Computed values

## amorphous Ga2O3, Ga atom (with a share of the trapped electrons; neighbours O at 1.88, 1.95 and 1.97 Å; nearest metal Ga at 2.42 Å; 1.38 Å from the defect) at an O vacancy with one H 2.1 Å away (charge -1; as H on metal; the missing O was bonded to 3 Ga; the metals nearest to the vacant site are Ga at 1.4 Å, Ga at 1.6 Å, Ga at 2.2 Å, Ga at 3.2 Å and Ga at 3.6 Å)
LAK ΔSCF on r2SCAN geometries results
remark: not checked against measurements; a learned potential made the glass; metals trap two of the electrons; without the cell's charged background, about 0.2 eV higher per unit of positive charge
Ga 2p chemical shift in binding energy, referenced to the average of all Ga sites in the defect-free film: -0.26 eV

## amorphous In-Ga-O with In:Ga = 1:2, Ga atom (with a share of the trapped electrons; neighbours O at 1.87, 1.97 and 1.99 Å; nearest metal Ga at 2.67 Å; 1.71 Å from the defect) at an O vacancy (charge 0; the missing O was bonded to 3 Ga; nearest metals Ga at 1.6 Å, Ga at 1.7 Å, Ga at 2.3 Å, Ga at 2.9 Å and Ga at 3.1 Å)
LAK ΔSCF on r2SCAN geometries results
remark: not checked against measurements; a learned potential made the glass
Ga 2p chemical shift in binding energy, referenced to the average of all Ga sites in the defect-free film: -0.26 eV